LDA gives Ge2SiC (No. 166) (at 0.5 GPa) a calculated band gap of 0.0 eV. PET-OMat-S (machine-learned potential) gives the Ta-Co compound Ta3Co (No. 63) a formation enthalpy of 0.0 eV atom⁻¹. MACE-MPA-0 (machine-learned potential) gives La6SbBi5 (No. 12) (+1.5% uniaxial strain along [100]) a strain energy of 1.738 meV per atom and a σ (uniaxial, tension positive) of 1.010 GPa. PBEsol gives Y2NiO4 (I4/mmm) (on the lattice of La2NiO4) a total magnetic moment per atom of 0.0 Bohr magnetons per atom. LDA predicts that the Ti-Mn-Co-Ga compound TiMnCoGa (No. 216) (-2.4% biaxial strain in the (001) plane) has a N(E) within ~0.2 eV of EF of 1.036 states/eV per atom, an average band velocity magnitude at EF of 1.448 10⁵ m/s, a spin polarisation in the vicinity of the Fermi level of -80.60 %, a highest spin magnetic moment among all atomic sites of 0.772 Bohr magnetons, an E_MCA (positive: easy axis, negative: easy plane) of -0.011 meV per atom and an E_MCA/V (easy axis positive) of -0.150 MJ/m³. rev-vdW-DF2 gives the aluminum indium selenide AlIn2Se3 (No. 1) (+3.6% uniaxial strain along [010]) an average volume per atom of 29 Å³ per atom. SCAN gives the gold gallium selenide AuGaSe2 (No. 72) (remark: doubtful: it includes the strain energy of another functional's geometry) a formation enthalpy of -0.2 eV atom⁻¹. r2SCAN gives the Mg-Mn-Cu-Cd compound MgMnCu4Cd2 (No. 123) a ρ_calc of 7.746 g/cc, a mean NN distance of 2.675 Å, a unit-cell edge length a of 4.401 Å, a unit-cell parameter c of 6.179 Å and a mean first-shell distance at the Cd site of 2.802 Å.